First-principles data

Mo2STe3 [Imm2], +1% biaxial strain in the (010) plane by r2SCAN+rVV10 → conduction-band effective mass 0.60 m_e
B4N2AsP [P1], +1% uniaxial strain along [001] by DFT-PBE → electronic DOS in a window of about ±0.2 eV centered on the Fermi energy 0.132 states/eV per atom, E(ε) − E(0) 0.724 meV/atom, uniaxial tensile stress (negative in compression) 2.087 GPa
hexagonal GeSb4Te7 [P-3m1] by PBE+rVV10L (remark: doubtful: it includes the strain energy of another functional's geometry) → E_form -0.1 eV/atom [observed: formation enthalpy = -135.32 kJ/mol (layered tetradymite-like, 298 K, silver-saturated, extrapolated from 455-505 K, EMF of galvanic cells)]
ordered Ta0.5Nb0.5C [P4/mmm, #123] by PET-OMat-S (machine-learned potential) → Voigt–Reuss–Hill shear modulus 166.9 GPa, Young's modulus E in the Hill approximation 422.6 GPa, stiffness matrix element C11 511.6 GPa, stiffness matrix element C12 248.2 GPa, stiffness matrix element C13 141.2 GPa, stiffness matrix element C33 619.3 GPa
BaHfN2 [R3m], -2.4% biaxial strain in the (0001) plane by DFT-PBEsol → static relative permittivity 13
AlCrO3 [R3c, #161] by DFT-PBE → density ρ 4.503 g/cm3, mean nearest-neighbor separation 1.901 Å, unit-cell parameter a 4.930 Å, c lattice constant 13.35 Å, average distance from the Al site to its 6 nearest neighbors 1.945 Å
NaAu3S2 [C2/m] by DFT-PBE → density ρ 7.562 g/cm3, mean nearest-neighbor separation 2.428 Å, unit-cell parameter a 17.56 Å, unit-cell edge length b 4.440 Å, c lattice constant 8.384 Å, interaxial angle β in the conventional cell 114.3 °
HfGeO4 [I-4m2, #119], at 6 GPa by AM05 → frequency of the lowest Γ-point optical mode (negative values denote imaginary frequencies) 150.9 cm⁻¹
RuCo3Si8 [R-3m, #166], at 5 GPa by DFT-r2SCAN → electronic DOS in a window of about ±0.4 eV centered on the Fermi energy 0.309 states/eV per atom
Mg3O2Se [P-3m1, #164] by DFT-PBEsol → mean atomic volume 13 Å^3/atom
GaBiI [P-3m1, #164] by PBEsol+D3(BJ) (remark: doubtful) → electronic DOS in a window of about ±0.2 eV centered on the Fermi energy 0.395 states/eV per atom
SiSbAsO7 [P63, #173] by DFT-PBE → mean atomic volume 14 Å^3/atom